Calculated properties

Formula & Space group & Case & Functional & Remark & Result & experimental value \\
\hline
PtPdGeSi & P21/m & (010) surface, 5.4 Å film & r²SCAN & - & N(E) within ~0.2 eV of E$_{F}$ 0.439 states/eV per atom & - \\
TaPtAl$_{2}$ & Pmc2$_{1}$ & (010) facet, t$_{film}$ = 17.0 Å & GGA-PBEsol & - & N(E) within ~0.2 eV of E$_{F}$ 0.657 states/eV per atom & - \\
L12 MnNi$_{3}$ & - & - & GGA-PBEsol & - & N(E) within ~0.2 eV of E$_{F}$ 1.063 states/eV per atom; spin polarisation in the vicinity of the Fermi level 8.38 %; maximum site-projected spin moment 2.992 μB & ordered moment 3.18 μB (powder, for Mn, ordered, W = 0.905, neutron diffraction) \\
Fe$_{3}$Pt & - & (111) slab, ca. 9 Å thick, outermost iron exchanged for manganese & GGA-PBE & - & N(E) within ~0.2 eV of E$_{F}$ 1.122 states/eV per atom; spin polarisation in the vicinity of the Fermi level -57.82 %; maximum site-projected spin moment 3.508 μB & - \\
RuIr & P-6m2 & (11-20) surface, 9.5 Å film & revPBE & - & N(E) within ~0.2 eV of E$_{F}$ 1.374 states/eV per atom & - \\
WAlBi & I4mm & (100) facet, t$_{film}$ = 8.8 Å & GGA-PBE & - & N(E) within ~0.2 eV of E$_{F}$ 0.562 states/eV per atom & - \\
columbium (Nb) & - & (111) facet, t$_{film}$ = 9.4 Å & GGA-PBEsol & - & N(E) within ~0.2 eV of E$_{F}$ 1.366 states/eV per atom & - \\
AuAsTe2 & P3m1 & (11-20) surface, 9.4 Å film & DFT-LDA & doubtful & N(E) within ~0.2 eV of E$_{F}$ 0.124 states/eV per atom & - \\
CuSnO$_{2}$ & P4mm & freestanding sheet, layer count 1 & optB86b-vdW & doubtful: the k-mesh, or the interpolation on it, may be too coarse & N(E) within ~0.2 eV of E$_{F}$ 0.289 states/eV per atom & - \\
MgCu$_{2}$SnSe$_{4}$ & C2/m & (100) facet, t$_{film}$ = 6.3 Å & PBE+D3(BJ) & - & N(E) within ~0.2 eV of E$_{F}$ 0.443 states/eV per atom & - \\
HfZr & P-6m2 & - & AM05 & - & N(E) within ~0.2 eV of E$_{F}$ 0.898 states/eV per atom; mean magnitude of the group velocity on the Fermi surface 3.084 10⁵ m/s & - \\
InBP2 & P3m1 & - & r2SCAN+SOC & - & N(E) within ~0.2 eV of E$_{F}$ 0.060 states/eV per atom & - \\